Computed values

caesium hexafluorouranate(V) (CsUF6) (R-3, #148) / r2SCAN+rVV10 (remark: the magnetic order is undecided) / net spin moment: 0.1 μB per atom